Computed values

Q: What does HISS give for a Mo_Hf center in monoclinic HfO₂ (total magnetization (μB): 1 for q = -3, 0 for q = -4, metastable minimum for q = -3) (remark: one charge is never the lowest (negative U); such values missed their lab check)?
A: The relaxation energy in charge state -3, from the equilibrium geometry of charge state -4 is 1.05 eV, the Huang–Rhys factor for lattice relaxation after the charge-state change -4 → -3, evaluated in charge state -3 is 35, the effective harmonic phonon energy of the q = -3 potential energy curve in the -3/-4 configuration coordinate diagram is 24 meV, the relaxation energy in charge state -4, from the equilibrium geometry of charge state -3 is 1.01 eV, the Huang–Rhys factor for lattice relaxation after the charge-state change -3 → -4, evaluated in charge state -4 is 30 and the effective harmonic phonon energy of the q = -4 potential energy curve in the -3/-4 configuration coordinate diagram is 27 meV.

Q: What does rev-vdW-DF2 give for the loss of one Cl atom from adsorbed CH₃Cl to the Co/Si-terminated CoSi₂(110) surface, leaving CH₃* and Cl*?
A: The TS C···Cl distance (bond cleavage) is 2.48 Å, the TS imaginary mode frequency with a frozen slab (absolute value) is 283 cm⁻¹, the q_Bader(ads) at the TS is -0.42 e and the zero-point energy correction to the forward activation energy is -0.11 eV.